Simulation summary

| Formula | Method | Result |
|---|---|---|
| surface reaction AlCl* + H* = Al* + HCl* on the Al/Ir-terminated (110) facet of IrAl | rev-vdW-DF2 | Al-Cl distance in the transition state (breaking bond) 3.34 Å; Cl-H distance in the transition state (forming bond) 1.32 Å; magnitude of the transition state's imaginary frequency (rigid slab) 18 cm-1; net Bader charge on the adsorbate in the transition state 1.16 e; zero-point correction to the forward barrier 0.00 eV |
| AlHCl* dissociation to AlH* + Cl* on the CoAl(110) surface exposing both Al and Co | rev-vdW-DF2 | Al-Cl distance in the transition state (breaking bond) 2.57 Å; magnitude of the transition state's imaginary frequency (rigid slab) 71 cm-1; net Bader charge on the adsorbate in the transition state 0.29 e; zero-point correction to the forward barrier -0.01 eV |
| the reaction Al(CH2CHCH2)Cl* → Al(CH2CHCH2)* + Cl* on Al/Ni-terminated NiAl(110) | rev-vdW-DF2 | Al-Cl distance in the transition state (breaking bond) 4.06 Å; magnitude of the transition state's imaginary frequency (rigid slab) 87 cm-1; net Bader charge on the adsorbate in the transition state 0.19 e; zero-point correction to the forward barrier -0.02 eV |
| AlCl<sub>2</sub>(ads) → AlCl(ads) + Cl(ads) on the Mo(321) surface | rev-vdW-DF2 | Al-Cl distance in the transition state (breaking bond) 2.46 Å; magnitude of the transition state's imaginary frequency (rigid slab) 37 cm-1; net Bader charge on the adsorbate in the transition state -0.28 e; zero-point correction to the forward barrier -0.01 eV |
| reaction AlCpCl2* → AlCpCl* + Cl* on Al-terminated RuAl(100) | rev-vdW-DF2 | Al-Cl distance in the transition state (breaking bond) 3.38 Å; magnitude of the transition state's imaginary frequency (rigid slab) 22 cm-1; net Bader charge on the adsorbate in the transition state -0.62 e; zero-point correction to the forward barrier 0.00 eV |
| elementary step Al(CH<sub>3</sub>)Cl* → Al(CH<sub>3</sub>)* + Cl* on the Al-terminated (110) surface of γ-TiAl | rev-vdW-DF2 | Al-Cl distance in the transition state (breaking bond) 3.44 Å; magnitude of the transition state's imaginary frequency (rigid slab) 45 cm-1; net Bader charge on the adsorbate in the transition state -0.89 e; zero-point correction to the forward barrier -0.01 eV |
| Al(CH<sub>3</sub>)<sub>2</sub>ClF* → Al(CH<sub>3</sub>)<sub>2</sub>F* + Cl* on the Al-terminated Al<sub>3</sub>Ta(110) surface | rev-vdW-DF2 | Al-Cl distance in the transition state (breaking bond) 2.77 Å; magnitude of the transition state's imaginary frequency (rigid slab) 65 cm-1; net Bader charge on the adsorbate in the transition state -1.02 e; zero-point correction to the forward barrier -0.02 eV |
| the reaction Al(CH2CHCH2)Cl* → Al(CH2CHCH2)* + Cl* on Al/Rh-terminated RhAl(110) | rev-vdW-DF2 | Al-Cl distance in the transition state (breaking bond) 2.78 Å; magnitude of the transition state's imaginary frequency (rigid slab) 86 cm-1; net Bader charge on the adsorbate in the transition state 0.39 e; zero-point correction to the forward barrier -0.01 eV |